1. HfSn$_{3}$S$_{3}$Se$_{5}$ (P3m1), Cl incorporated on the S sublattice (site 3 of 3), 1-in-9 replacement: rVV10 (remark: doubtful) net spin moment of the cell 0.161 μB, largest spin moment on one atom 0.016 μB
2. wurtzite CdSe (P63mc), Sn substituting for Se, 1 in 18: r²SCAN+D3(BJ) net spin moment of the cell 2 μB, largest spin moment on one atom 0.487 μB
3. SrTaNO$_{2}$ (P4mm), neutral vacant Ta site, 30-site supercell: r²SCAN (remark: doubtful: the moment doesn't fit the electron count, so bands are partly filled on this k-mesh) net spin moment of the cell 4.096 μB, largest spin moment on one atom 1.750 μB
4. K$_{2}$MgC$_{2}$O$_{6}$ (R$\bar{3}$m), neutral vacant C site, 33-site supercell: GAM net spin moment of the cell 4 μB, largest spin moment on one atom 1.235 μB
5. Ba$_{5}$CrN$_{5}$ (C2/m), Cs incorporated on the Ba sublattice (site 2 of 4), 1-in-20 replacement: vdW-DF-cx net spin moment of the cell 1 μB, largest spin moment on one atom 0.129 μB
6. W$_{3}$MoS$_{4}$Se$_{2}$Te$_{2}$ (P3m1), As incorporated on the S sublattice (site 4 of 4), 1-in-16 replacement: r²SCAN0 (remark: doubtful) net spin moment of the cell 0.500 μB, largest spin moment on one atom 0.103 μB
7. K$_{2}$Pb$_{2}$AsSb (P3m1), neutral vacant Sb site, 24-site supercell: BEEF-vdW (remark: doubtful: the moment doesn't fit the electron count, so bands are partly filled on this k-mesh) net spin moment of the cell 0.748 μB, largest spin moment on one atom 0.063 μB
8. wurtzite beryllia, P incorporated on the O sublattice, 6.25% P doping: r²SCAN+SOC net spin moment of the cell 1 μB, largest spin moment on one atom 0.355 μB, largest orbital moment on one atom, in size 0.000 μB
9. aluminium antimonide, Fe incorporated on the Al sublattice, 1-in-27 replacement: r²SCAN net spin moment of the cell 5 μB, largest spin moment on one atom 3.632 μB
10. gillardite (H$_{6}$Cu$_{3}$NiO$_{6}$Cl$_{2}$), neutral O interstitial, 36-site supercell: rMS-RPBEl net spin moment of the cell 10 μB, largest spin moment on one atom 1.677 μB
11. α-quartz silicon dioxide (P3$_{2}$21), Ir incorporated on the Si sublattice, 1-in-9 replacement: PBEsol net spin moment of the cell 1 μB, largest spin moment on one atom 0.429 μB
12. InSc$_{3}$O$_{6}$ (Cm), Zn incorporated on the Sc sublattice (site 1 of 3), 11.1% Zn doping: LDA net spin moment of the cell 1 μB, largest spin moment on one atom 0.217 μB
13. Mg$_{2}$PN$_{3}$ (Cmc2$_{1}$), Nb incorporated on the Mg sublattice, 1-in-12 replacement: r²SCAN net spin moment of the cell 3 μB
14. germanium (P$\bar{3}$m1), substitutional Mo, 1-in-36 replacement: r²SCAN net spin moment of the cell 2 μB, largest spin moment on one atom 1.521 μB
15. KRhO$_{2}$ (R$\bar{3}$m), N incorporated on the O sublattice, 7.14% N doping: LDA net spin moment of the cell 1 μB, largest spin moment on one atom 0.290 μB
16. tetragonal Rb$_{2}$KInF$_{6}$, Pb incorporated on the In sublattice, 1-in-4 replacement: r²SCAN+rVV10 net spin moment of the cell 1 μB, largest spin moment on one atom 0.235 μB
17. LiH2OCl (Pmma), S substituting for Cl, 1 in 8: r²SCAN+rVV10 net spin moment of the cell 1 μB, largest spin moment on one atom 0.535 μB
18. boron monoselenide, neutral vacant B site in a sheet, 36-site supercell: HSEsol (remark: doubtful) net spin moment of the cell 0.000 μB, largest spin moment on one atom 0.000 μB
19. sellaite (magnesium difluoride), O incorporated on the F sublattice, 12.5% O doping: mBJ net spin moment of the cell 1 μB, largest spin moment on one atom 0.780 μB
20. Ga$_{2}$Al$_{5}$PAs$_{6}$ (Cm), neutral vacant Al site (site 4 of 5), 28-site supercell: TASK (remark: doubtful: the moment doesn't fit the electron count, so bands are partly filled on this k-mesh) net spin moment of the cell 0.832 μB, largest spin moment on one atom 0.178 μB
21. ordered Mg$_{0.5}$Zn$_{0.5}$Se (P3m1), neutral vacant Zn site (site 3 of 3), 36-site supercell: r²SCAN net spin moment of the cell 1.989 μB, largest spin moment on one atom 0.319 μB
22. ZrSe2 (P63mc), Sb substituting for Se (site 2 of 2), 1 in 16: CAM-B3LYP (remark: doubtful) net spin moment of the cell 0.000 μB, largest spin moment on one atom 0.000 μB
23. Rb$_{2}$SnAs$_{2}$ (Ibam), Ge incorporated on the As sublattice, 1-in-12 replacement: r²SCAN+D3(BJ)-ATM net spin moment of the cell 1 μB, largest spin moment on one atom 0.355 μB
24. Zn$_{6}$Se$_{5}$Te (P31m), neutral vacant Zn site (site 2 of 3), 36-site supercell: r²SCAN net spin moment of the cell 0.036 μB, largest spin moment on one atom 0.019 μB
25. scheelite-type barium tungsten oxide, Gd incorporated on the Ba sublattice, 1-in-4 replacement: r²SCAN+SOC (remark: doubtful) net spin moment of the cell 7.823 μB, largest spin moment on one atom 6.710 μB, largest orbital moment on one atom, in size 0.130 μB
26. BiAlO$_{3}$ (P4mm), Ge incorporated on the Bi sublattice, 1-in-8 replacement: rVV10 net spin moment of the cell 1 μB, largest spin moment on one atom 0.322 μB
27. SrPdBi$_{2}$O$_{6}$ (R3), Na incorporated on the Sr sublattice, 1-in-4 replacement: r²SCAN net spin moment of the cell 1 μB, largest spin moment on one atom 0.150 μB
28. Hf$_{3}$S$_{2}$SeTe$_{3}$, neutral vacant Se site in a sheet, 36-site supercell: PBEsol (remark: doubtful) net spin moment of the cell 0.488 μB, largest spin moment on one atom 0.027 μB
29. In5Al3P3As5 (Pm), neutral P vacancy (next to 1 Al and 3 In), 32-atom cell: PBEsol (remark: doubtful) net spin moment of the cell 0.180 μB, largest spin moment on one atom 0.017 μB
30. In2Al4P3Sb3 (P3m1), Cd substituting for In (next to 3 P and 1 Sb), 1 in 8: SOGGA11 (remark: doubtful) net spin moment of the cell 0.479 μB, largest spin moment on one atom 0.036 μB
31. TaCo$_{4}$Ag (F$\bar{4}$3m), Cu incorporated on the Ag sublattice, 1-in-4 replacement: PBEsol (remark: doubtful) net spin moment of the cell 11.34 μB
32. HfAuAl (F$\bar{4}$3m), neutral Hf-on-Al antisite, 48-site supercell: TASK net spin moment of the cell 1 μB, largest spin moment on one atom 0.455 μB